* Al2PtMg3Y3 (No. 189): r2SCAN unscreened Drude plasma frequency ħω_p 3.23 eV, lowest principal unscreened plasma frequency 2.55 eV, ħω of the lowest plasmon 12.09 eV, localized surface plasmon resonance quality factor −ε_1/ε_2 at 633 nm 0.40, opaque-surface solar absorptance α_sol 40 %, luminous transmittance of a 10 nm thick film 28 %
* Ag3PdTi8 (No. 123): r2SCAN unscreened Drude plasma frequency ħω_p 3.39 eV, lowest principal unscreened plasma frequency 3.31 eV, ħω of the lowest plasmon 11.60 eV, localized surface plasmon resonance quality factor −ε_1/ε_2 at 633 nm 0.04, opaque-surface solar absorptance α_sol 40 %, luminous transmittance of a 10 nm thick film 16 %
* Y6N5 (No. 12): r2SCAN unscreened Drude plasma frequency ħω_p 2.98 eV, lowest principal unscreened plasma frequency 2.85 eV, ħω of the lowest plasmon 12.67 eV, opaque-surface solar absorptance α_sol 69 %, luminous transmittance of a 10 nm thick film 68 %, hyperbolic bandwidth 0.00 eV
* Al2AuY2 (No. 12): r2SCAN unscreened Drude plasma frequency ħω_p 2.75 eV, lowest principal unscreened plasma frequency 2.06 eV, ħω of the lowest plasmon 13.26 eV, localized surface plasmon resonance quality factor −ε_1/ε_2 at 633 nm 0.17, opaque-surface solar absorptance α_sol 45 %, luminous transmittance of a 10 nm thick film 35 %
* In6Sn (R-3): r2SCAN unscreened Drude plasma frequency ħω_p 8.65 eV, lowest principal unscreened plasma frequency 8.10 eV, ħω of the lowest plasmon 11.44 eV, localized surface plasmon resonance quality factor −ε_1/ε_2 at 633 nm 1.7, opaque-surface solar absorptance α_sol 13 %, luminous transmittance of a 10 nm thick film 13 %
* Ti3WMn2 (P4/mmm): r2SCAN unscreened Drude plasma frequency ħω_p 3.75 eV, lowest principal unscreened plasma frequency 1.58 eV, ħω of the lowest plasmon 14.62 eV, opaque-surface solar absorptance α_sol 41 %, luminous transmittance of a 10 nm thick film 26 %, hyperbolic bandwidth 0.00 eV
* CuMg8 (No. 139): r2SCAN unscreened Drude plasma frequency ħω_p 6.84 eV, lowest principal unscreened plasma frequency 6.66 eV, ħω of the lowest plasmon 11.11 eV, localized surface plasmon resonance quality factor −ε_1/ε_2 at 633 nm 2.5, opaque-surface solar absorptance α_sol 13 %, luminous transmittance of a 10 nm thick film 22 %
* PtRu3 (No. 187): r2SCAN unscreened Drude plasma frequency ħω_p 6.91 eV, lowest principal unscreened plasma frequency 5.22 eV, ħω of the lowest plasmon 10.28 eV, localized surface plasmon resonance quality factor −ε_1/ε_2 at 633 nm 0.26, opaque-surface solar absorptance α_sol 26 %, luminous transmittance of a 10 nm thick film 8 %
* Cu5Sc6 (No. 71): r2SCAN unscreened Drude plasma frequency ħω_p 3.16 eV, lowest principal unscreened plasma frequency 2.09 eV, ħω of the lowest plasmon 12.94 eV, localized surface plasmon resonance quality factor −ε_1/ε_2 at 633 nm 0.39, opaque-surface solar absorptance α_sol 41 %, luminous transmittance of a 10 nm thick film 47 %
* Ca2Pd2Si (C2/c): r2SCAN unscreened Drude plasma frequency ħω_p 3.44 eV, lowest principal unscreened plasma frequency 2.02 eV, ħω of the lowest plasmon 11.47 eV, localized surface plasmon resonance quality factor −ε_1/ε_2 at 633 nm 0.24, opaque-surface solar absorptance α_sol 42 %, luminous transmittance of a 10 nm thick film 33 %
* MgZr3O (Cmcm): r2SCAN unscreened Drude plasma frequency ħω_p 2.91 eV, lowest principal unscreened plasma frequency 1.74 eV, ħω of the lowest plasmon 6.45 eV, opaque-surface solar absorptance α_sol 44 %, luminous transmittance of a 10 nm thick film 22 %, hyperbolic bandwidth 0.00 eV
* In8AgMg5 (No. 82): r2SCAN unscreened Drude plasma frequency ħω_p 4.79 eV, lowest principal unscreened plasma frequency 4.54 eV, ħω of the lowest plasmon 11.08 eV, localized surface plasmon resonance quality factor −ε_1/ε_2 at 633 nm 1.3, opaque-surface solar absorptance α_sol 18 %, luminous transmittance of a 10 nm thick film 14 %
* LaRhPF (P4/nmm): r2SCAN unscreened Drude plasma frequency ħω_p 1.72 eV, lowest principal unscreened plasma frequency 0.90 eV, ħω of the lowest plasmon 11.87 eV, opaque-surface solar absorptance α_sol 57 %, luminous transmittance of a 10 nm thick film 34 %, hyperbolic bandwidth 0.00 eV
* ScZrTa2C4 (I4/mmm): r2SCAN unscreened Drude plasma frequency ħω_p 5.12 eV, lowest principal unscreened plasma frequency 5.04 eV, ħω of the lowest plasmon 21.94 eV, opaque-surface solar absorptance α_sol 53 %, luminous transmittance of a 10 nm thick film 34 %, hyperbolic bandwidth 0.00 eV
* GaCu2Ni2 (No. 12): r2SCAN unscreened Drude plasma frequency ħω_p 6.55 eV, lowest principal unscreened plasma frequency 6.37 eV, ħω of the lowest plasmon 14.78 eV, localized surface plasmon resonance quality factor −ε_1/ε_2 at 633 nm 0.51, opaque-surface solar absorptance α_sol 34 %, luminous transmittance of a 10 nm thick film 32 %
* Zn2Ni2Nb (No. 65): r2SCAN unscreened Drude plasma frequency ħω_p 5.46 eV, lowest principal unscreened plasma frequency 4.81 eV, ħω of the lowest plasmon 14.17 eV, localized surface plasmon resonance quality factor −ε_1/ε_2 at 633 nm 0.54, opaque-surface solar absorptance α_sol 34 %, luminous transmittance of a 10 nm thick film 25 %